DFT results

With r2SCAN+rVV10, we obtain for Hf_Al at the 180° (10-10) domain wall in wurtzite AlN (zigzag IDB* under +4% biaxial strain normal to the polar axis, one defect in charge state +1 per 94 Å² of boundary) a shortest bond length of Hf at its most favorable position at the domain wall of 2.05 Å, a Bader atomic charge of Hf in the minimum-energy configuration at the domain wall of 2.38 e, a shortest Hf bond length in the preferred domain of 2.05 Å and a Bader atomic charge of Hf in the domain where it is most stable of 2.37 e. Calculations on Hf dopant on the Zr site at the 180° (100) domain wall in orthorhombic Pca2_1 ZrO₂ (tetragonal order retained and polar layers in registry across the DW, defect charge 0, site (0, 0, 0) of the nonpolar reference cell, 1 defect/51 Å² of DW) with r2SCAN+rVV10 yield a shortest bond length of Hf at its most favorable position at the domain wall of 2.03 Å, a Bader atomic charge of Hf in the minimum-energy configuration at the domain wall of 2.73 e, a shortest Hf bond length in the preferred domain of 2.03 Å and a Bader atomic charge of Hf in the domain where it is most stable of 2.73 e. Calculations on Nb-site Hf at the (11-20) 180° domain boundary in R3c LiNbO₃ (Y-type wall, q = -1, defect at (0, 0, 0) in the rhombohedral cell of the paraelectric parent, 82 Å² of wall per defect) with r2SCAN+rVV10 yield a shortest bond length of Hf at its most favorable position at the domain wall of 2.03 Å, a Bader atomic charge of Hf in the minimum-energy configuration at the domain wall of 2.73 e, a shortest Hf bond length in the preferred domain of 2.00 Å and a Bader atomic charge of Hf in the domain where it is most stable of 2.72 e. Calculations on Hf_Ga at the 180° (21-30) domain wall in wurtzite GaN (IDB* with kinks 2.5 u.c. apart, migration step = shift of the existing kinks, q = +1, A_wall = 87 Å² per defect) with r2SCAN+rVV10 yield a shortest bond length of Hf at its most favorable position at the domain wall of 2.01 Å, a Bader atomic charge of Hf in the minimum-energy configuration at the domain wall of 2.35 e, a shortest Hf bond length in the preferred domain of 2.03 Å and a Bader atomic charge of Hf in the domain where it is most stable of 2.35 e.